Simulation summary

| formula | symmetry | case | functional | remark | result |
|---|---|---|---|---|---|
| amorphous indium gallium oxide with an atomic In:Ga ratio of 2:1 | - | O atom (neighbours Ga at 1.94 Å (which has 4 O), In at 2.17 Å (5 O), In at 2.18 Å (6 O), In at 2.24 Å (6 O)), quench 5, defect-free, rearranged to lower energy, 1 eV broadening, energies calibrated to expt. ZnO peak | r2SCAN with a full core hole | such values missed their lab check; a learned potential made the glass | O K-edge XANES onset energy at σ = 0.25 Mb 532.27 eV; centroid energy of the O K-edge absorption spectrum between 528 and 548 eV 538.54 eV; O K-edge XAS peak position (1st of 2 peaks) 533.7 eV; hν at the 2nd of 2 O K-edge absorption maxima 539.7 eV |
| HZO | Pc | titanium-hydrogen pair (Ti_Hf–H_i), polar orthorhombic phase, Hf and Zr in alternate (001) planes, charge -3, spin 1, about C1 symmetry, nucleus: Ti with 7 O at 2.18 to 2.42 Å, part of the defect and with the most spin | DD-PBE0 on HSE06 geometries | transition-metal guests' couplings missed their lab check; the orbital term is left out, and may be large | A_dip(⁴⁷Ti) (A∥ = A_iso + 2A_dip) -2.00 MHz |
| Al2O3 on InGa3Zn2O8 (both amorphous) | - | Al atom (bonded to 5 O at 1.80 to 1.90 Å; bonded to the added O; 2.7 Å into the amorphous Al2O3 from the interface) at interstitial O (charge -2; 2.8 Å into the amorphous Al2O3 from the interface) in a stack | r2SCAN ΔSCF on HSE06 geometries | atoms' shifts narrowly missed their lab check; one small model of the interface; includes a wider rearrangement of the stack; the frozen core made Al's shifts 12% off in test molecules | Al 2p chemical shift from the average binding energy in the bulk-like region of the amorphous Al2O3 in the absence of the defect -1.51 eV |
| H interstitial close to the Si(111)/Si3N4 interface | - | depth 2.4 Å into Si measured from interface 2, 1 Si neighbours bonded at charge +1, 1 Si at charge -1, Fermi energy at the Si VBM, H2-molecule reference | HSE06 | one site in one model; not checked against measurements | formation energy for a defect charge of +1 -0.48 eV; formation energy for a defect charge of 0 1.26 eV; formation energy for a defect charge of -1 2.27 eV |
| the transition state of the gas-phase ligand exchange ReF6 + Al(CH3)2Cl → ReClF5 + Al(CH3)2F | - | doublet path, step 1 of 2 | ωB97X-D3(BJ) | - | imaginary frequency ν‡ (absolute value) 104 cm-1; q_Hirshfeld (first reactant fragment) 0.11 e; Nα − Nβ on the first reactant fragment 0.98 |
| bare TiN(111), ending in Ti | - | surface Ti atom (bonded to 3 N, and to 2 O of the adsorbate; 0.1 Å above the adsorbate-free surface's top heavy atom) beside reacted RuO4 (split into Ru (on Ti) and 4 × O (on Ti)), coverage 1.08 per nm² | r2SCAN ΔSCF on r2SCAN+rVV10 geometries | its lab check passed, but had no case like this; other products may be lower | Ti 2p3/2 CLS relative to the substrate component 0.13 eV; Ti 2p3/2 BE shift from the substrate line (initial-state part only) 0.21 eV; final-state (screening) contribution to the Ti 2p3/2 binding energy shift from the substrate line -0.08 eV |
| aqueous [Zr(C7H5O3)(OH)3(H2O)2] | - | octahedral, singlet, ligand bound by 1 carboxyl O, protonated at phenolic O; ligand, in any protonation state: salicylate | ωB97M-V/SMD//B3LYP-D4 with 12 explicit outer waters | - | combined IAO charge of all outer-sphere H2O molecules 0.12 e |
| H2 on Rh(111) with 2.5 preadsorbed MeCp ligands per nm² | - | simulation cell of 1.57 nm² in the surface plane | rev-vdW-DF2 | this method missed its lab check on clean surfaces; an adsorbed state may be short-lived; only a state on top of the layer, and a chemisorbed one may have been missed; it may split as it lands | adsorption energy ΔE_ads (exothermic negative) -0.07 eV |
| (100) silicon substrate, originally bare with buckled dimers in a p(2×2) pattern, that has taken up 10.2 × 10¹⁴ Cl atoms cm⁻² | - | recoil ejection of Si from the surface, kick along the outward normal to the Si atom and not to its ligands, which has 1 Si-Si and 3 Si-Cl bonds to the surface or its ligands and lies 1.03 Å below the highest atom, 1.18 nm² cell at 0 K | r2SCAN molecular dynamics | not checked against measurements | estimated final outward KE of escaped SiCl3 following a recoil of 4.316 eV 0.58 eV; estimated final outward KE of escaped SiCl3 following a recoil of 4.677 eV 0.78 eV; estimated final outward KE of escaped SiCl3 following a recoil of 5.492 eV 0.89 eV; estimated final outward KE of escaped SiCl3 following a recoil of 7.572 eV 0.98 eV; estimated final outward KE of escaped SiCl3 following a recoil of 10.44 eV 1.33 eV; estimated final outward KE of escaped SiCl3 following a recoil of 12.93 eV 1.57 eV |
| hydroxyl-covered monoclinic HfO2(-111) with OH densities of 2.3 nm⁻² (terminal) and 2.3 nm⁻² (bridging) | - | N atom (bonded to 2 C and W, and to Hf of the surface; one of 2 alike) of intact adsorbed W(NtBu)2(NMe2)2, areal coverage of 0.57 per square nanometer | r2SCAN on r2SCAN+rVV10 geometries | at best metastable, as a reacted form is lower | net Bader charge of the nitrogen atom in the ground state -1.29 e; Bader charge of N with the core hole (hole charge included) -1.21 e; adsorbate Bader electron gain in the core-hole state (overstates charge transfer) 0.19; initial-state N 1s CLS range over like atoms (max − min) 0.19 eV |
| α-Al2O3 | R-3c | Cl on O's site next to Ga on Al's site, charge 0, spin 1/2, about C1 symmetry, nucleus: O with 3 Al at 1.81 to 1.93 Å, 2.42 Å from the atom with the most spin | PBEsol on HSE06 geometries | this charge is never the stable one | ¹⁷O isotropic hyperfine coupling constant -32.4 MHz; axial component of the ¹⁷O hyperfine tensor, (A∥ − A_iso)/2 -4.78 MHz; ¹⁷O quadrupolar coupling constant CQ 2.02 MHz; Voronoi spin population of the atom 0.037 electrons |
| SiH3Cl adsorbed on Ni/Si-terminated NiSi(111) precovered with 0.6 iPr-dad per nm² | - | 1.54 nm² cell, iPr-dad: 1,4-diisopropyl-1,4-diazabutadiene | rev-vdW-DF2 | this method missed its lab check on clean surfaces; an adsorbed state may be short-lived | adsorption energy ΔE_ads (exothermic negative) -0.38 eV |
| a single Mn adatom on Ti(0001) under 1.5% of biaxial compression | - | - | PBEsol | the adatom is metastable, as it's lower once it enters or rearranges the surface; the program warned about an electronic state; functionals disagree on its spin | shortest adatom–Ti bond length at the global-minimum site 2.23 angstrom; height h at the preferred adsorption site, above the top atom of the clean surface 1.41 angstrom; absolute Hirshfeld spin moment of the adatom at its most stable site 0.18 μ_B |
| a Ga vacancy near the interface of HfO2 on GaN(0001) | - | 1.6 Å into the GaN from interface 2, the N face, (000-1), of GaN against HfO2, at a site bonded to 4 N, Fermi level at the VBM of GaN, against α-Ga | r2SCAN | one site in one model; the defect moves or rebonds away from this site; includes a wider rearrangement of the stack; not converged with the cell's size; not checked against measurements | formation energy for a defect charge of +4 0.73 eV |
| amorphous In-Ga-Zn-O (In:Ga:Zn = 3:1:1) | - | O atom (bonded to 3 In and 1 Zn; 2.38 Å from the defect) at an O vacancy (charge +2; the missing O was bonded to 2 In and 1 Ga; nearest metals Ga at 1.7 Å, In at 2.1 Å, In at 2.3 Å, In at 3.2 Å and Ga at 3.3 Å) | r2SCAN | such values missed their lab check; a learned potential made the glass | ¹⁷O quadrupole coupling C_Q (eQV_zz/h) -1.50 MHz; quadrupolar asymmetry 0.58 |
| reaction Co(CO)3(NO)* → Co(CO)2(NO)* + CO* on Si-terminated CoSi2(111) precovered with 2.7 N(CH3)2 per nm² | - | simulation cell of 1.12 nm² in the surface plane | r2SCAN+rVV10//rev-vdW-DF2 | the same calculation in rev-vdW-DF2 missed its lab check on clean surfaces' barriers; any barrier to entering the layer is left out; DFT didn't follow the whole path | transition-state energy referenced to the vapour-phase reactant -0.32 eV |
| Nb in place of one Al atom 4.2 Å below the Al/Ru-terminated RuAl(110) surface | - | - | rev-vdW-DF2 | - | height h of Nb above the top atoms of the bare surface -4.20 angstrom; off-site displacement of Nb 0.01 angstrom; d_min(Nb–Ru) 2.62 angstrom; d_min(Nb–Al) 3.00 angstrom; atoms-in-molecules (AIM) charge of niobium 1.22 e; maximum host-atom displacement Δr_max 0.08 angstrom |
| m-zirconia | - | lanthanum-yttrium pair (La_Zr–Y_Zr), charge -1, spin 1/2, about C1 symmetry, nucleus: Zr with 7 O at 2.05 to 2.25 Å, 3.07 Å from the atom with the most spin | HSE06 | this charge is never the stable one; the isotropic part lacks core polarization | ⁹¹Zr anisotropic hyperfine coupling constant b (A∥ = a + 2b) 0.21 MHz |
| zircon-type hafnium silicate | - | phosphorus-yttrium pair (P_Si–Y_Hf), ground-state structure at each charge state q | DD-r2SCAN | not checked against measurements | relaxation volume for q = -2, EF at the VBM 13.9 Å³; defect relaxation volume in charge state -2 at EF = E_CBM 6.1 Å³; gradient of formation energy against tensile biaxial strain, (001) plane, charge -2, p-type limit (EF at VBM) -206 meV/%; rate of change of the formation energy with uniaxial-stress tensile strain along [100], q = -2, Fermi energy at the valence band edge, lowest value over orientations -101 meV/%; maximum strain derivative of the defect formation energy over orientations, uniaxial tension along [100], charge state -2, Fermi level at the VBM -94 meV/% |
| BH3* → BH2* + H* step on iridium(111) carrying 2.5 preadsorbed N,N'-dimethylacetamidinate (Me-amd) ligands per nm² | - | 1.61 nm² cell, Me-amd: N,N'-dimethylacetamidinate | RPBE//rev-vdW-DF2 | any barrier to entering the layer is left out; no saddle was found on the path; further bonds break past the saddle; the top lies below the separated reactants or products | apparent barrier along the proposed path, referenced to the gas-phase reactant -2.02 eV |
| amorphous In-Ga-Zn oxide (In:Ga:Zn = 3:1:2) | - | 15 O atoms (those within 4 Å of the defect) at an O vacancy holding one H (charge -1; as H on metal; the missing O was bonded to 1 In and 3 Zn; nearest metals Zn at 1.7 Å, Zn at 1.9 Å, In at 2.0 Å, Zn at 2.1 Å and Zn at 3.3 Å) | r2SCAN | not checked against measurements; a learned potential made the glass; it may ionize in a larger cell; metals trap two of the electrons, and in HSE06 such forms are almost never as stable as charge +1; without the cell's charged background, about 0.2 eV higher per unit of positive charge | mean O 1s binding energy shift in the initial-state approximation, relative to the same atoms without the defect 0.04 eV |
| an O vacancy in amorphous Sn-Zn oxide (Sn:Zn = 1:1) | - | - | HSE06 | a learned potential made the glass; not checked against measurements; the RPA puts such levels lower in energy; some of its traps are shallow in r2SCAN, and may ionise in a larger cell | site-to-site variation (standard deviation) of the +2/0 defect level 0.38 eV; site-to-site standard deviation of the +2/0 thermodynamic transition level, allowing any energy-lowering hop in each charge state 0.31 eV; σ[ε(+2/0)] over sites, both charges kept on one site 0.25 eV |
| ZnInGaO4 | R3m | Na on In's site, ordered model, neutral, 1e20 defects/cm³ | PBEsol (partly with r2SCAN force constants) + T-matrix and Boltzmann transport | the same calculation in r2SCAN missed its lab check; the real, disordered material conducts heat much less well | average mass-only phonon-defect scattering rate at 0.5 THz 0.011 ns⁻¹; average mass-only phonon-defect scattering rate at 1 THz 0.16 ns⁻¹; average mass-only phonon-defect scattering rate at 1.5 THz 0.77 ns⁻¹; average mass-only phonon-defect scattering rate at 2 THz 1.6 ns⁻¹; average mass-only phonon-defect scattering rate at 3 THz 11 ns⁻¹; average mass-only phonon-defect scattering rate at 4 THz 26 ns⁻¹ |
| amorphous SiOCN with 11% H and one added Ir atom | - | defect charge 0, energetically preferred site of each cell, arithmetic mean over cells | PBEsol on r2SCAN geometries | not checked against measurements; the glass is a bond-switching model | insertion energy relative to bulk Ir 3.04 eV; solution energy relative to an isolated Ir atom -5.34 eV |